With PBE0-D3(BJ)/SMD//B3LYP-D4, we obtain for Ti–N bond cleavage in Ti(OH)3-NHTi(OH)3 (a cluster model of an oxidized titanium nitride surface) by OH⁻ in aqueous solution (3 further explicit waters, etchant at 1 mol/L, hydrolysis) (remark: this method missed its lab check; includes the metal's uptake of water; the metal may hold too few waters; forms with a further bridge, which can be much lower, were left out) a reactant-complex free energy at 25 °C, referenced to the free reactants of -57.6 kJ mol⁻¹, a Gibbs energy of the transition state relative to the separated reactants (Ti-N breaks and H transfer, 25 °C) of -48.4 kJ/mol and a ΔG of the product complex vs. separated reactants (25 °C) of -105.4 kJ mol⁻¹. Calculations on Si-C bond breaking by H3PO4 in the water-solvated SiF3-CH3 cluster model of a low-permittivity organosilicate (3 further explicit waters, etchant at 1 mol/L, associative path) with LC-ωPBE-D3(BJ)/SMD//B3LYP-D4 (remark: this method missed its lab check) yield a reactant-complex free energy at 25 °C, referenced to the free reactants of 33.7 kJ mol⁻¹, a Gibbs free energy of the first transition state (Si-O bond formation) relative to the separated reactants at 25 °C of 45.3 kJ mol⁻¹, a Gibbs free energy of the intermediate (adduct) relative to the separated reactants at 25 °C of 38.9 kJ mol⁻¹, a Gibbs energy of the second transition state relative to the separated reactants (Si-O forms, Si-C breaks and H transfer, 25 °C) of 158.5 kJ/mol and a ΔG of the product complex vs. separated reactants (25 °C) of -42.2 kJ mol⁻¹. With ωB97M-V/C-PCM//B3LYP-D4, we obtain for neutral Si–N hydrolysis of SiH(OH)2-NHSiH3 (Si3N4 cluster model) in water (3 further explicit waters, in pure water, direct path with no adduct) (remark: this method missed its lab check) a reactant-complex free energy at 25 °C, referenced to the free reactants of 15.0 kJ mol⁻¹, a Gibbs free energy of the transition state (Si–O formation, Si–N cleavage, 3 H transfers) relative to the separated reactants at 25 °C of 89.9 kJ mol⁻¹ and a ΔG of the product complex vs. separated reactants (25 °C) of -17.8 kJ mol⁻¹. With ωB97M-V/C-PCM//B3LYP-D4, we obtain for the aqueous cleavage of the Si-N bond of Si(NHSiH3)2F-NHSiH3 (a cluster model of silicon nitride) by H2O2 (keeping its O-O bond) (3 further explicit waters, etchant at 1 mol/L, associative path) (remark: this method missed its lab check) a reactant-complex free energy at 25 °C, referenced to the free reactants of 33.2 kJ mol⁻¹, a Gibbs free energy of the first intermediate (adduct) relative to the separated reactants at 25 °C of 80.4 kJ mol⁻¹, a Gibbs energy ΔG of the 2nd intermediate (addition complex) relative to the infinitely separated reactants at 25 °C of 32.7 kJ mol⁻¹, a free energy of adduct intermediate IM3 with respect to the isolated reactants at 25 °C of 26.7 kJ mol⁻¹, a TS3 free energy vs. free reactants (Si-N bond rupture, 25 °C) of 45.0 kJ mol⁻¹ and a ΔG of the product complex vs. separated reactants (25 °C) of -1.2 kJ mol⁻¹. With LC-ωPBE-D3(BJ)/SMD//B3LYP-D4, we obtain for the aqueous cleavage of the Si-B bond of SiH2(OH)-BH3⁻ (a cluster model of boron-doped silicon) by F⁻ (3 further explicit waters, etchant at 1 mol/L, direct path with no adduct) (remark: this method missed its lab check; continuum solvation is poor at so high a charge) a reactant-complex free energy at 25 °C, referenced to the free reactants of 28.5 kJ mol⁻¹, a free energy of activation for step 1 (hydrogen transfer) relative to the separate reactants at 25 °C of 157.3 kJ mol⁻¹, a ΔG (separated reactants → intermediate, bond uncleaved, T = 25 °C) of 84.2 kJ mol⁻¹, a Gibbs energy of the second transition state relative to the separated reactants (Si-F forms and Si-B breaks, 25 °C) of 101.8 kJ/mol and a ΔG of the product complex vs. separated reactants (25 °C) of -41.3 kJ mol⁻¹. With PBE0-D3(BJ)/SMD//B3LYP-D4, we obtain for Si–Si bond oxidation in Si(OH)3-SiH3 (Si cluster model) by aqueous HO2⁻ (1 further explicit water, etchant at 1 mol/L, multistep oxidation) (remark: this method missed its lab check; with so few waters the separated reactants lie too high, so the etchant seems too reactive) a reactant-complex free energy at 25 °C, referenced to the free reactants of -16.0 kJ mol⁻¹, a Gibbs free energy of the first transition state (Si-O bond formation) relative to the separated reactants at 25 °C of 8.6 kJ mol⁻¹, a Gibbs free energy of the intermediate (adduct) relative to the separated reactants at 25 °C of -5.3 kJ mol⁻¹, a Gibbs free energy of TS2 (Si–O formation, Si–Si and O–O cleavage, H transfer) relative to the separated reactants at 25 °C of 6.9 kJ mol⁻¹ and a ΔG of the product complex vs. separated reactants (25 °C) of -535.1 kJ mol⁻¹. Calculations on the aqueous cleavage of the Ge-H bond of Ge(GeH3)(OH)2-H (a cluster model of germanium) by water (3 further explicit waters, in pure water, associative path) with r2SCAN-D4/SMD//B3LYP-D4 (remark: this method missed its lab check) yield a reactant-complex free energy at 25 °C, referenced to the free reactants of 7.3 kJ mol⁻¹, a Gibbs free energy of the intermediate (adduct) relative to the separated reactants at 25 °C of 84.3 kJ mol⁻¹, a G_rel of the second TS (Ge–H bond rupture with H transfer, 25 °C, zero at the isolated reactants) of 117.2 kJ mol⁻¹ and a ΔG of the product complex vs. separated reactants (25 °C) of -10.7 kJ mol⁻¹. With DLPNO-CCSD(T)/CBS//B3LYP-D4 plus ωB97M-V/SMD solvation, we obtain for aqueous Ge-Si scission with F⁻ as the etching species (Ge(SiH3)(OH)2-SiH3 cluster for SiGe) (1 further explicit water, etchant at 1 mol/L, associative path) (remark: this method missed its lab check; with so few waters the separated reactants lie too high, so the etchant seems too reactive) a reactant-complex free energy at 25 °C, referenced to the free reactants of -2.8 kJ mol⁻¹, a Gibbs free energy of the first transition state (Ge-F bond formation) relative to the separated reactants at 25 °C of 11.9 kJ mol⁻¹, a Gibbs free energy of the first intermediate (adduct) relative to the separated reactants at 25 °C of 2.6 kJ mol⁻¹, a ΔG‡(TS2) with respect to the separated reactants for Ge–Si bond scission at 25 °C of 91.5 kJ mol⁻¹, a Gibbs free energy of the second intermediate (bond cleaved, new group on the central atom) relative to the separated reactants at 25 °C of 85.4 kJ mol⁻¹ and a free energy of the H-transfer transition state TS3 relative to the isolated reactants at 25 °C of 91.8 kJ mol⁻¹. With r2SCAN-D4/SMD//B3LYP-D4, we obtain for the hydrolytic scission of the Si–N linkage of Si(NH2)3-NHSiH3, a molecular model of silicon nitride, facilitated by F⁻ in aqueous medium (3 further explicit waters, etchant at 1 mol/L, associative path) (remark: this method missed its lab check) a reactant-complex free energy at 25 °C, referenced to the free reactants of 15.8 kJ mol⁻¹, a Gibbs free energy of the first transition state (Si-O bond formation and 2 H transfers) relative to the separated reactants at 25 °C of 69.7 kJ mol⁻¹, a Gibbs free energy of the first intermediate (adduct) relative to the separated reactants at 25 °C of 12.5 kJ mol⁻¹, a Gibbs free energy of the second transition state (H transfer) relative to the separated reactants at 25 °C of 39.1 kJ mol⁻¹, a Gibbs energy ΔG of the 2nd intermediate (addition complex) relative to the infinitely separated reactants at 25 °C of 41.5 kJ mol⁻¹ and a free energy of adduct intermediate IM3 with respect to the isolated reactants at 25 °C of 34.4 kJ mol⁻¹. Calculations on the aqueous cleavage of the Si-O bond of Si(OH)2-O in the ring Si(OH)2O(Si(OH)2O) (a cluster model of strained SiO2) by water (3 further explicit waters, in pure water, associative path) with LC-ωPBE-D3(BJ)/SMD//B3LYP-D4 (remark: this method missed its lab check) yield a reactant-complex free energy at 25 °C, referenced to the free reactants of -2.7 kJ mol⁻¹, a Gibbs free energy of the first transition state (Si-O bond formation) relative to the separated reactants at 25 °C of 13.7 kJ mol⁻¹, a Gibbs free energy of the first intermediate (adduct) relative to the separated reactants at 25 °C of 5.2 kJ mol⁻¹, a Gibbs energy ΔG of the 2nd intermediate (addition complex) relative to the infinitely separated reactants at 25 °C of 10.7 kJ mol⁻¹ and a ΔG of the product complex vs. separated reactants (25 °C) of -80.6 kJ mol⁻¹. With PBE0-D3(BJ)/SMD//B3LYP-D4, we obtain for the aqueous oxidation of the Si-Si bond of Si(GeH3)2(OH)-SiH3 (a cluster model of SiGe) by peracetic acid (3 further explicit waters, etchant at 1 mol/L, multistep oxidation) (remark: this method missed its lab check) a reactant-complex free energy at 25 °C, referenced to the free reactants of 13.9 kJ mol⁻¹, a Gibbs free energy of the first transition state (Si-O bond formation and 2 H transfers) relative to the separated reactants at 25 °C of 75.9 kJ mol⁻¹, a Gibbs free energy of the intermediate (adduct) relative to the separated reactants at 25 °C of 73.4 kJ mol⁻¹, a ΔG‡ of TS2 measured from the separated reactants at 25 °C (Si–O formation with Si–Si and O–O scission) of 79.3 kJ mol⁻¹ and a ΔG of the product complex vs. separated reactants (25 °C) of -482.6 kJ mol⁻¹. With LC-ωPBE-D3(BJ)/SMD//B3LYP-D4, we obtain for the aqueous-phase reaction of HF, aided by H3O⁺, with the silicon nitride model compound Si(NHSiH3)(NH2)2-NHSiH3 to break the Si–N bond (3 further explicit waters, etchant at 1 mol/L, its parts already together, associative path) (remark: this method missed its lab check) a reactant-complex free energy at 25 °C, referenced to the free reactants of -34.6 kJ mol⁻¹, a Gibbs free energy of the first transition state (Si-F bond formation) relative to the separated reactants at 25 °C of -16.1 kJ mol⁻¹, a Gibbs free energy of the first intermediate (adduct) relative to the separated reactants at 25 °C of -105.6 kJ mol⁻¹, a relative free energy of TS2 at 25 °C (Si-O bond formation, separated reactants taken as zero) of -58.3 kJ mol⁻¹, a Gibbs energy ΔG of the 2nd intermediate (addition complex) relative to the infinitely separated reactants at 25 °C of -89.6 kJ mol⁻¹ and a free energy of adduct intermediate IM3 with respect to the isolated reactants at 25 °C of -65.5 kJ mol⁻¹. Calculations on the scission of the Si-N bond of Si(NH2)2F-NH2 (a Si3N4 model cluster) by OH⁻ in aqueous solution (3 further explicit waters, etchant at 1 mol/L, associative path) with r2SCAN-D4/SMD//B3LYP-D4 (remark: this method missed its lab check) yield a reactant-complex free energy at 25 °C, referenced to the free reactants of 25.9 kJ mol⁻¹, a ΔG‡(TS1) vs. separated reactants (Si–O formation + H transfer, 25 °C) of 57.7 kJ mol⁻¹, a Gibbs free energy of the first intermediate (adduct) relative to the separated reactants at 25 °C of -0.9 kJ mol⁻¹, a Gibbs free energy of the second transition state (H transfer) relative to the separated reactants at 25 °C of -0.9 kJ mol⁻¹, a Gibbs energy ΔG of the 2nd intermediate (addition complex) relative to the infinitely separated reactants at 25 °C of -10.9 kJ mol⁻¹ and a free energy of adduct intermediate IM3 with respect to the isolated reactants at 25 °C of -12.2 kJ mol⁻¹. Calculations on aqueous-phase Si-N cleavage by HF + AcOH in Si(NH2)2F-NHSiH3 (SiN cluster model) (3 further explicit waters, etchant at 1 mol/L, its parts already together, associative path) with ωB97M-V/SMD//B3LYP-D4 (remark: this method missed its lab check) yield a reactant-complex free energy at 25 °C, referenced to the free reactants of 8.2 kJ mol⁻¹, a Gibbs free energy of the first intermediate (adduct) relative to the separated reactants at 25 °C of -52.5 kJ mol⁻¹, a Gibbs energy ΔG of the 2nd intermediate (addition complex) relative to the infinitely separated reactants at 25 °C of -53.3 kJ mol⁻¹, a free energy of the Si–O bond-forming transition state TS3 relative to the isolated reactants at 25 °C of -35.6 kJ mol⁻¹, a free energy of adduct intermediate IM3 with respect to the isolated reactants at 25 °C of -76.0 kJ mol⁻¹ and a ΔG_IM4 relative to the sum of the isolated reactants (adduct, T = 25 °C) of -82.2 kJ mol⁻¹. With LC-ωPBE-D3(BJ)/SMD//B3LYP-D4, we obtain for HF-induced Si–N scission of Si(OSiH3)2(OH)-NHSiH3 (SiON cluster model) in water (3 further explicit waters, etchant at 1 mol/L, associative path) (remark: this method missed its lab check) a reactant-complex free energy at 25 °C, referenced to the free reactants of 26.1 kJ mol⁻¹, a ΔG‡(TS1) vs. separated reactants (Si–F formation + H transfer, 25 °C) of 56.2 kJ mol⁻¹, a Gibbs free energy of the first intermediate (adduct) relative to the separated reactants at 25 °C of 49.1 kJ mol⁻¹, a Gibbs energy ΔG of the 2nd intermediate (addition complex) relative to the infinitely separated reactants at 25 °C of 0.5 kJ mol⁻¹, a TS3 free energy vs. free reactants (Si-N bond rupture, 25 °C) of 9.7 kJ mol⁻¹ and a ΔG of the product complex vs. separated reactants (25 °C) of -16.4 kJ mol⁻¹. With LC-ωPBE-D3(BJ)/SMD//B3LYP-D4, we obtain for aqueous-phase Si–F bond scission by water, assisted by HF, in a Si(OSiH3)(OH)2–F cluster representing fluorinated SiO2 (3 further explicit waters, etchant at 1 mol/L, associative path) (remark: this method missed its lab check) a reactant-complex free energy at 25 °C, referenced to the free reactants of 18.3 kJ mol⁻¹, a ΔG‡(TS1) vs. separated reactants (Si–O formation + H transfer, 25 °C) of 65.9 kJ mol⁻¹, a Gibbs free energy of the intermediate (adduct) relative to the separated reactants at 25 °C of 53.4 kJ mol⁻¹, a Gibbs energy of the Si–F cleavage/H-transfer transition state TS2 at 25 °C relative to the reactants at infinite separation of 76.5 kJ mol⁻¹ and a ΔG of the product complex vs. separated reactants (25 °C) of 40.3 kJ mol⁻¹. Calculations on the aqueous cleavage of the Si-O bond of Si(OH)3-OSi(OH)3 (a cluster model of SiO2) by F⁻ (2 further explicit waters, etchant at 1 mol/L, associative path) with PBE0-D3(BJ)/SMD//B3LYP-D4 (remark: this method missed its lab check) yield a reactant-complex free energy at 25 °C, referenced to the free reactants of -27.8 kJ mol⁻¹, a Gibbs free energy of the first transition state (Si-F bond formation) relative to the separated reactants at 25 °C of 16.9 kJ mol⁻¹, a Gibbs free energy of the intermediate (adduct) relative to the separated reactants at 25 °C of -2.3 kJ mol⁻¹, a ΔG‡(TS2) with respect to the separated reactants for Si–O bond scission at 25 °C of 38.2 kJ mol⁻¹ and a ΔG of the product complex vs. separated reactants (25 °C) of 4.4 kJ mol⁻¹. With PBE0-D3(BJ)/SMD//B3LYP-D4, we obtain for the aqueous cleavage of the Si-O bond of Si(OH)-O at a corner of the prism Si6O9, on the edge between its two triangles, whose other corners bear H (a cluster model of SiO2) by HF2⁻ (3 further explicit waters, etchant at 1 mol/L, associative path) (remark: this method missed its lab check) a reactant-complex free energy at 25 °C, referenced to the free reactants of 13.8 kJ mol⁻¹, a Gibbs free energy of the first transition state (Si-F bond formation) relative to the separated reactants at 25 °C of 45.0 kJ mol⁻¹, a Gibbs free energy of the first intermediate (adduct) relative to the separated reactants at 25 °C of 24.3 kJ mol⁻¹, a ΔG(TS2, Si–F formation + H transfer) vs. separated reactants at 25 °C of 65.0 kJ mol⁻¹, a Gibbs energy ΔG of the 2nd intermediate (addition complex) relative to the infinitely separated reactants at 25 °C of 57.9 kJ mol⁻¹ and a ΔG of the product complex vs. separated reactants (25 °C) of 8.3 kJ mol⁻¹. With PBE0-D3(BJ)/SMD//B3LYP-D4, we obtain for Si–O bond cleavage in the low-k organosilicate cluster model Si(CH3)3–OSiH3 by OH⁻ with N(CH3)4⁺ in aqueous solution (3 further explicit waters, etchant at 1 mol/L, its parts already together, associative path) (remark: this method missed its lab check) a reactant-complex free energy at 25 °C, referenced to the free reactants of 23.5 kJ mol⁻¹, a Gibbs free energy of the first transition state (Si-O bond formation) relative to the separated reactants at 25 °C of 74.0 kJ mol⁻¹, a Gibbs free energy of the intermediate (adduct) relative to the separated reactants at 25 °C of 59.8 kJ mol⁻¹, a ΔG‡(TS2) with respect to the separated reactants for Si–O bond scission at 25 °C of 66.8 kJ mol⁻¹ and a ΔG of the product complex vs. separated reactants (25 °C) of -8.2 kJ mol⁻¹. Calculations on the aqueous cleavage of the Sn-O bond of Sn(OH)3-OZn(OH)(H2O)2 (a cluster model of an oxide of In, Ga, Zn or Sn, such as IGZO or ITO) by HCl (3 further explicit waters, etchant at 1 mol/L, its parts already together, a path on which the metal first binds the new group) with PBE0-D3(BJ)/SMD//B3LYP-D4 (remark: this method missed its lab check; includes the metal's uptake of water; the metal may hold too few waters; forms with a further bridge, which can be much lower, were left out) yield a reactant-complex free energy at 25 °C, referenced to the free reactants of -122.6 kJ mol⁻¹, a Gibbs free energy of the first transition state (Sn-Cl bond formation) relative to the separated reactants at 25 °C of -92.9 kJ mol⁻¹, a Gibbs energy with respect to the infinitely separated reactants of the intermediate with the bond intact and a new group other than water coordinated to the metal at 25 °C of -137.3 kJ mol⁻¹, a ΔG‡(TS2) with respect to the separated reactants for Sn–O bond scission at 25 °C of -78.6 kJ mol⁻¹ and a ΔG of the product complex vs. separated reactants (25 °C) of -112.7 kJ mol⁻¹. Calculations on the aqueous cleavage of the Sc-N bond of Sc(OH)2(H2O)-NHSc(OH)2(H2O) (a cluster model of ScN) by H2O2 (keeping its O-O bond) (3 further explicit waters, etchant at 1 mol/L, a path on which the metal first binds the new group) with ωB97M-V/C-PCM//B3LYP-D4 (remark: this method missed its lab check; includes the metal's uptake of water; the metal may hold too few waters; forms with a further bridge, which can be much lower, were left out) yield a reactant-complex free energy at 25 °C, referenced to the free reactants of -63.6 kJ mol⁻¹, a Gibbs free energy of the first transition state (Sc-O bond formation) relative to the separated reactants at 25 °C of -59.2 kJ mol⁻¹, a Gibbs free energy of the first intermediate (bond intact, new non-water ligand on the metal) relative to the separated reactants at 25 °C of -85.2 kJ mol⁻¹, a Gibbs free energy of the second transition state (H transfer) relative to the separated reactants at 25 °C of -76.3 kJ mol⁻¹, a relative Gibbs energy ΔG of INT2 (bond uncleaved, incoming non-water group bound to the metal, 25 °C, separated reactants as zero) of -96.7 kJ mol⁻¹ and a G(TS3, Sc-N breaking + H transfer) − G(separated reactants) at 25 °C of -29.8 kJ mol⁻¹. Calculations on the aqueous cleavage of the Si-Cl bond of Si(OSiH3)(OH)2-Cl (a cluster model of SiO2 with leftover Cl) by water (helped by HF) (3 further explicit waters, etchant at 1 mol/L, associative path) with ωB97M-V/C-PCM//B3LYP-D4 (remark: this method missed its lab check) yield a reactant-complex free energy at 25 °C, referenced to the free reactants of 21.5 kJ mol⁻¹, a ΔG‡(TS1) vs. separated reactants (Si–O formation + H transfer, 25 °C) of 51.5 kJ mol⁻¹, a Gibbs free energy of the intermediate (adduct) relative to the separated reactants at 25 °C of 30.7 kJ mol⁻¹, a Gibbs energy of the Si–Cl cleavage/H-transfer transition state TS2 at 25 °C relative to the reactants at infinite separation of 31.6 kJ mol⁻¹ and a ΔG of the product complex vs. separated reactants (25 °C) of -6.9 kJ mol⁻¹. Calculations on the oxidation of the Ge–H bond in the germanium cluster model GeH(GeH3)2-H by HO2⁻ in water (1 further explicit water, etchant at 1 mol/L, one-step oxidation) with ωB97M-V/C-PCM//B3LYP-D4 (remark: this method missed its lab check; with so few waters the separated reactants lie too high, so the etchant seems too reactive) yield a reactant-complex free energy at 25 °C, referenced to the free reactants of 39.2 kJ mol⁻¹ and a ΔG of the product complex vs. separated reactants (25 °C) of -337.6 kJ mol⁻¹. With LC-ωPBE-D3(BJ)/SMD//B3LYP-D4, we obtain for H2SO4-assisted hydrolysis of the Si–N bond in the silicon nitride cluster model Si(NHSiH3)2F-NHSiH3 in aqueous solution (3 further explicit waters, etchant at 1 mol/L, its parts already together, associative path) (remark: this method missed its lab check) a reactant-complex free energy at 25 °C, referenced to the free reactants of 26.7 kJ mol⁻¹, a Gibbs free energy of the first intermediate (adduct) relative to the separated reactants at 25 °C of -0.5 kJ mol⁻¹, a Gibbs free energy of the second transition state (H transfer) relative to the separated reactants at 25 °C of 9.7 kJ mol⁻¹, a Gibbs energy ΔG of the 2nd intermediate (addition complex) relative to the infinitely separated reactants at 25 °C of 4.4 kJ mol⁻¹, a free energy of the Si–O bond-forming transition state TS3 relative to the isolated reactants at 25 °C of 26.3 kJ mol⁻¹ and a free energy of adduct intermediate IM3 with respect to the isolated reactants at 25 °C of -13.0 kJ mol⁻¹. Calculations on Ga(OH)2(H2O)–AsH2 + H3O⁺(aq) (Ga–As acid hydrolysis, GaAs cluster model) (3 further explicit waters, etchant at 1 mol/L, hydrolysis) with ωB97M-V/C-PCM//B3LYP-D4 (remark: this method missed its lab check; includes the metal's uptake of water; the metal may hold too few waters) yield a reactant-complex free energy at 25 °C, referenced to the free reactants of -17.2 kJ mol⁻¹, a free energy of activation for step 1 (hydrogen transfer) relative to the separate reactants at 25 °C of 67.0 kJ mol⁻¹, a free energy of the intermediate with respect to the isolated reactants at 25 °C (bond unbroken, no new group on the metal center except water) of 31.6 kJ mol⁻¹ and a ΔG of the product complex vs. separated reactants (25 °C) of 10.2 kJ mol⁻¹. With LC-ωPBE-D3(BJ)/SMD//B3LYP-D4, we obtain for the aqueous oxidation of the Si-H bond of SiH(SiH3)2-H (a cluster model of silicon) by ClO⁻ (3 further explicit waters, etchant at 1 mol/L, multistep oxidation) (remark: this method missed its lab check) a reactant-complex free energy at 25 °C, referenced to the free reactants of 43.9 kJ mol⁻¹, a Gibbs free energy of the first transition state (Si-O bond formation) relative to the separated reactants at 25 °C of 56.7 kJ mol⁻¹, a Gibbs free energy of the intermediate (adduct) relative to the separated reactants at 25 °C of 55.3 kJ mol⁻¹, a Gibbs energy of the second transition state relative to the separated reactants (H-O forms, Si-H breaks and O-Cl breaks, 25 °C) of 126.2 kJ/mol and a ΔG of the product complex vs. separated reactants (25 °C) of -358.1 kJ mol⁻¹. Calculations on aqueous silicon–silicon bond oxidation in the Si(SiH3)2(OH)–SiH3 cluster model of Si with peracetic acid as the oxidizer (3 further explicit waters, etchant at 1 mol/L, multistep oxidation) with DLPNO-CCSD(T)/CBS//B3LYP-D4 plus ωB97M-V/SMD solvation (remark: this method missed its lab check) yield a reactant-complex free energy at 25 °C, referenced to the free reactants of 23.4 kJ mol⁻¹, a Gibbs free energy of the first transition state (Si-O bond formation) relative to the separated reactants at 25 °C of 98.8 kJ mol⁻¹, a Gibbs free energy of the intermediate (adduct) relative to the separated reactants at 25 °C of 86.2 kJ mol⁻¹, a ΔG‡ of TS2 measured from the separated reactants at 25 °C (Si–O formation with Si–Si and O–O scission) of 90.4 kJ mol⁻¹ and a ΔG of the product complex vs. separated reactants (25 °C) of -508.7 kJ mol⁻¹. Calculations on the nucleophilic cleavage by F⁻ of the Si–N bond in the Si(OH)F2-NHSiH3 cluster model of Si3N4 in aqueous media (3 further explicit waters, etchant at 1 mol/L, associative path) with LC-ωPBE-D3(BJ)/SMD//B3LYP-D4 (remark: this method missed its lab check) yield a reactant-complex free energy at 25 °C, referenced to the free reactants of 17.1 kJ mol⁻¹, a Gibbs free energy of the first transition state (Si-O bond formation and 2 H transfers) relative to the separated reactants at 25 °C of 42.3 kJ mol⁻¹, a Gibbs free energy of the first intermediate (adduct) relative to the separated reactants at 25 °C of 20.8 kJ mol⁻¹, a Gibbs free energy change from the isolated reactants to the second transition state (involving 2 H transfers) at 25 °C of 35.5 kJ mol⁻¹, a Gibbs energy ΔG of the 2nd intermediate (addition complex) relative to the infinitely separated reactants at 25 °C of 5.7 kJ mol⁻¹ and a free energy of the Si–F bond-forming transition state TS3 relative to the isolated reactants at 25 °C of 46.9 kJ mol⁻¹. With LC-ωPBE-D3(BJ)/SMD//B3LYP-D4, we obtain for aqueous-phase scission of the silicon–nitrogen bond in Si(NH2)3-N(CH3)SiH3 (a molecular model for SiCN) by HF (3 further explicit waters, etchant at 1 mol/L, associative path) (remark: this method missed its lab check) a reactant-complex free energy at 25 °C, referenced to the free reactants of -9.7 kJ mol⁻¹, a Gibbs free energy of the first transition state (Si-F bond formation) relative to the separated reactants at 25 °C of 12.8 kJ mol⁻¹, a Gibbs free energy of the first intermediate (adduct) relative to the separated reactants at 25 °C of -37.9 kJ mol⁻¹, a Gibbs energy ΔG of the 2nd intermediate (addition complex) relative to the infinitely separated reactants at 25 °C of 1.0 kJ mol⁻¹, a free energy of the H-transfer transition state TS3 relative to the isolated reactants at 25 °C of 3.7 kJ mol⁻¹ and a free energy of adduct intermediate IM3 with respect to the isolated reactants at 25 °C of -12.2 kJ mol⁻¹. With PBE0-D3(BJ)/SMD//B3LYP-D4, we obtain for the aqueous cleavage of the Si-H bond of Si(OSiH3)3-H (a cluster model of silicon's native oxide) by acid hydrolysis with H3O⁺ (3 further explicit waters, etchant at 1 mol/L, associative path) (remark: this method missed its lab check; probably too high, as the hydronium must stay beside the bond) a reactant-complex free energy at 25 °C, referenced to the free reactants of 37.0 kJ mol⁻¹, a Gibbs free energy of the first transition state (Si-O bond formation) relative to the separated reactants at 25 °C of 100.3 kJ mol⁻¹, a Gibbs free energy of the intermediate (adduct) relative to the separated reactants at 25 °C of 96.7 kJ mol⁻¹, a Gibbs energy ΔG of the second TS (silicon–hydrogen bond cleavage and 2 hydrogen transfers) relative to the separate reactants at 25 °C of 132.0 kJ mol⁻¹ and a ΔG of the product complex vs. separated reactants (25 °C) of -34.2 kJ mol⁻¹. Calculations on the aqueous cleavage of the Si-O bond of Si(OH)F2-OSiH3 (a cluster model of SiO2) by water (helped by acetic acid) (3 further explicit waters, etchant at 1 mol/L, associative path) with r2SCAN-D4/SMD//B3LYP-D4 (remark: this method missed its lab check) yield a reactant-complex free energy at 25 °C, referenced to the free reactants of 9.1 kJ mol⁻¹, a Gibbs free energy of the first transition state (Si-O bond formation) relative to the separated reactants at 25 °C of 29.9 kJ mol⁻¹, a Gibbs free energy of the first intermediate (adduct) relative to the separated reactants at 25 °C of 13.3 kJ mol⁻¹, a Gibbs free energy change from the isolated reactants to the second transition state (involving 2 H transfers) at 25 °C of 18.0 kJ mol⁻¹, a Gibbs energy ΔG of the 2nd intermediate (addition complex) relative to the infinitely separated reactants at 25 °C of 19.2 kJ mol⁻¹ and a free energy of the H-transfer transition state TS3 relative to the isolated reactants at 25 °C of 32.8 kJ mol⁻¹. Calculations on the aqueous cleavage of the Ga-Sb bond of GaCl2(H2O)-SbH2 (a cluster model of GaSb) by HBr (3 further explicit waters, etchant at 1 mol/L, its parts already together, a path on which the metal first binds the new group) with LC-ωPBE-D3(BJ)/SMD//B3LYP-D4 (remark: this method missed its lab check; a structure keeps a stray imaginary mode; includes the metal's uptake of water; the metal may hold too few waters) yield a reactant-complex free energy at 25 °C, referenced to the free reactants of 8.3 kJ mol⁻¹.